At the r²SCAN+rVV10 level, Ge1 S1 Si1 (space group #15) shows a net magnetic moment of 0.00 μB per atom.
According to HSE06+D3, Cu1 Mn1 O4 Rh1 (space group #74) has a net magnetic moment of 0.43 μB per atom. Experiment gives Cu1 Mn1 O4 Rh1 (spinel, Fd-3m) a saturation moment per atom of 0.336 μB.
At the r2SCAN level, Ge2 Mn1 Pd1 (space group #11) (remark: the magnetic order is undecided) shows a net magnetic moment of 0.72 μB per atom.
According to r²SCAN+rVV10, S3 Sb1 Sc1 (space group #161) has a net magnetic moment of 0.00 μB per atom.